DFT results

monoclinic (P21/c) ZrO2 with Y on 12.5% of the cation sites and compensating vacancies on 3.12% of the O sites, with the dopants clustered on neighbouring sites, stress-free, Zr28Y4O62 cell by r2SCAN+rVV10 → mean Born effective charge of Y 3.90 e, mean Born effective charge of Zr 5.22 e, mean Born effective charge of O -2.61 e
monoclinic P21/c ZrO2 with 6.25% cation-site Y doping and 1.56% of O sites vacant for charge compensation, clamped to the polar phase's (001) plane at +1% biaxial strain, in its own lowest orientation, one quasi-random Zr30Y2O63 cell by r2SCAN+rVV10 → mean Born effective charge of Y 3.93 e, mean Born effective charge of Zr 5.25 e, mean Born effective charge of O -2.63 e
tetragonal P42/nmc HfO2 with Y substituting 6.25% of the cation sites and charge-compensating vacancies on 1.56% of the O sites, clamped to the polar phase's (111) plane at -1% biaxial strain, in its own lowest orientation, one quasi-random Hf30Y2O63 cell by r2SCAN+rVV10 (remark: the tetragonal cell is distorted, and is tetragonal only on average) → mean Born effective charge of Y 3.98 e, mean Born effective charge of Hf 5.21 e, mean Born effective charge of O -2.61 e